Computed values

Compound & Symmetry & Case & Theory & Result \\
\hline
Ni3In & Pm-3m & Ga substituting for In, 1 in 8 & hybrid DFT (HSE06) & density of states within about 0.4 eV of the Fermi level 0.322 states/eV per atom; spin polarisation near the Fermi level -16.89 %; net spin moment of the cell 11.28 μB; largest spin moment on one atom 0.601 μB \\
Sr2Zn5Sn3 & Cmm2 & Ca substituting for Sr (next to 4 Sn and 12 Zn), 1 in 6 & hybrid DFT (HSE06) & density of states within about 0.4 eV of the Fermi level 0.220 states/eV per atom \\
Pt$_{3}$Hf$_{2}$Mg$_{2}$ & No. 166 & - & MS-B86bl & density of states within about 0.4 eV of the Fermi level 0.444 states/eV per atom \\
Hf4CN2 & I-4m2 & Cl substituting for N (site 1 of 2), 1 in 10 & rev-vdW-DF2 & density of states within about 0.4 eV of the Fermi level 0.469 states/eV per atom \\
Ni$_{5}$Rh$_{2}$Ir & No. 139 & - & DFT (PBEsol) & density of states within about 0.4 eV of the Fermi level 1.650 states/eV per atom; spin polarisation near the Fermi level -17.78 %; largest spin moment on one atom 0.749 μB \\
B2 WMo & Pm-3m & neutral Mo vacancy, 32-atom cell & DFT (PBEsol) & density of states within about 0.4 eV of the Fermi level 0.516 states/eV per atom \\
Ir3Pd5 & Cmmm & - & BEEF-vdW & density of states within about 0.4 eV of the Fermi level 1.365 states/eV per atom \\
AlB2-type ZrB$_{2}$ & No. 191 & $\mathrm{Ru_{Zr}}$, 1 in every 8 substituted & BLYP & density of states within about 0.4 eV of the Fermi level 0.241 states/eV per atom \\
Ti$_{3}$Zr$_{3}$Ge$_{2}$P & No. 189 & $\mathrm{Mo_{Ti}}$, 1 in every 9 substituted & DFT (PBEsol) & density of states within about 0.4 eV of the Fermi level 0.602 states/eV per atom \\
WIr2Rh & Amm2 & Co substituting for Ir (site 2 of 3), 1 in 16 & r2SCAN+SOC & density of states within about 0.4 eV of the Fermi level 0.618 states/eV per atom \\
TaTi$_{7}$C$_{4}$ & No. 160 & $\mathrm{V_{Ti}}$ (q = 0) (site 3 of 3), 24 atoms/cell & DFT (PBEsol) & density of states within about 0.4 eV of the Fermi level 0.612 states/eV per atom \\
Y3Zn2Ga4 & C2/m & - & HSE12s & density of states within about 0.4 eV of the Fermi level 0.388 states/eV per atom \\
Ni$_{6}$VGe$_{6}$ & No. 191 & - & DFT (r2SCAN) & density of states within about 0.4 eV of the Fermi level 0.477 states/eV per atom; spin polarisation near the Fermi level -10.32 %; largest spin moment on one atom 2.088 μB \\
CoFeTaTi & No. 216 & $\mathrm{V_{Ta}}$ (q = 0), 32 atoms/cell & DFT (PBEsol) & density of states within about 0.4 eV of the Fermi level 0.871 states/eV per atom; spin polarisation near the Fermi level 25.47 %; largest spin moment on one atom 0.998 μB \\
Pd3Pb2Te2 & Pmmn & neutral Pd vacancy (9-fold site), 28-atom cell & DFT (PBEsol) & density of states within about 0.4 eV of the Fermi level 0.360 states/eV per atom \\
Pt2PTe3 & P-3m1 & - & r2SCAN+D3(BJ)-ATM & density of states within about 0.4 eV of the Fermi level 0.298 states/eV per atom \\
Au$_{6}$Si & No. 123 & $\mathrm{V_{Au}}$ (q = 0) (site 2 of 3), 28 atoms/cell & AM05 & density of states within about 0.4 eV of the Fermi level 0.320 states/eV per atom \\
Ti3In & Pm-3n & - & HISS & density of states within about 0.4 eV of the Fermi level 0.930 states/eV per atom \\
Pb$_{8}$PdAg & No. 21 & - & DFT (r2SCAN) & density of states within about 0.4 eV of the Fermi level 0.452 states/eV per atom \\
WC-type ZrTe & - & $\mathrm{Ca_{Zr}}$, x_Ca = 25% & hybrid DFT (HSE06) & density of states within about 0.4 eV of the Fermi level 0.539 states/eV per atom \\
Al$_{7}$Cu$_{2}$Co$_{5}$ & No. 123 & $\mathrm{Zn_{Al}}$ (site 1 of 4), x_Zn = 14.3% & BEEF-vdW & density of states within about 0.4 eV of the Fermi level 0.418 states/eV per atom \\
Al$_{2}$Nb$_{2}$Ti$_{3}$C$_{3}$ & No. 166 & $\mathrm{V_{C}}$ (q = 0) (next to 3 Nb and 3 Ti), 40 atoms/cell & r2SCAN+D3(BJ) & density of states within about 0.4 eV of the Fermi level 0.380 states/eV per atom \\
AgAu$_{12}$Pt$_{3}$ & No. 123 & $\mathrm{Ga_{Au}}$ (site 4 of 5), 1 in every 24 substituted & r2SCAN+D3(BJ)-ATM & density of states within about 0.4 eV of the Fermi level 0.276 states/eV per atom \\
RhIr$_{2}$Nb & No. 123 & - & DFT (PBEsol) & density of states within about 0.4 eV of the Fermi level 0.466 states/eV per atom \\